Computed values

monoclinic La<sub>4</sub>GePTe<sub>2</sub> [P2/m, no. 10] by r2SCAN meta-GGA -> density of states within about 0.4 eV of the Fermi level 0.324 states/eV per atom
orthorhombic YPd<sub>2</sub>Ga intermetallic [Pnma, no. 62] by WC -> density of states within about 0.4 eV of the Fermi level 0.514 states/eV per atom
A15 triniobium aluminide [Pm-3n, no. 223], aluminum-site cadmium (Cd<sub>Al</sub>), 25% Cd by DFT (PBEsol) -> density of states within about 0.4 eV of the Fermi level 1.198 states/eV per atom
trigonal copper gallium telluride (CuGaTe<sub>2</sub>) [P3m1, no. 156], tellurium-site iodine (I<sub>Te</sub>) (next to 3 Cu and 1 Ga), 1 in 18 by r2SCAN meta-GGA (remark: doubtful: the average over energy may be far from the value at the Fermi level itself, and can even change the other way) -> density of states within about 0.4 eV of the Fermi level 0.225 states/eV per atom
ZrPt5Zn4 [P4/mmm], neutral Pt interstitial, 40-atom cell by r2SCAN meta-GGA -> density of states within about 0.4 eV of the Fermi level 0.341 states/eV per atom
Fe2CoNiGe8 [Immm] by vdW-DF2 -> density of states within about 0.4 eV of the Fermi level 0.386 states/eV per atom, spin polarisation near the Fermi level 26.01 %, largest spin moment on one atom 0.631 μB
V3Pd5 [Cmmm], neutral Pd vacancy (site 3 of 3), 32-atom cell by DFT (PBEsol) -> density of states within about 0.4 eV of the Fermi level 1.091 states/eV per atom, spin polarisation near the Fermi level 2.03 %, net spin moment of the cell 0.206 μB, largest spin moment on one atom 0.398 μB
orthorhombic tin germanide SnGe<sub>6</sub> [Imm2, no. 44], germanium-site aluminum (Al<sub>Ge</sub>) (site 2 of 7), 1 in 24 by DFT (PBEsol) (remark: doubtful: it relaxed to a cell whose proportions differ from the given one's by over 8%) -> density of states within about 0.4 eV of the Fermi level 0.141 states/eV per atom
trigonal V<sub>2</sub>CS<sub>2</sub> [P-3m1, no. 164] by DFT-LDA -> density of states within about 0.4 eV of the Fermi level 0.368 states/eV per atom
monoclinic YSc<sub>2</sub>CBi [P2/m, no. 10], bismuth-site antimony (Sb<sub>Bi</sub>), 1 in 6 by vdW-DF3-opt1 -> density of states within about 0.4 eV of the Fermi level 0.775 states/eV per atom
tetragonal Cu<sub>2</sub>AsO<sub>4</sub> [I4<sub>1</sub>/amd, no. 141], neutral interstitial oxygen (O<sub>i</sub>), 28-atom cell by HSE06 hybrid DFT -> density of states within about 0.4 eV of the Fermi level 0.144 states/eV per atom, spin polarisation near the Fermi level -98.79 %, net spin moment of the cell 6 μB, largest spin moment on one atom 0.695 μB
tetragonal TaV<sub>2</sub>Mn<sub>3</sub> intermetallic [P4/mmm, no. 123] by r2SCAN+rVV10 -> density of states within about 0.4 eV of the Fermi level 0.372 states/eV per atom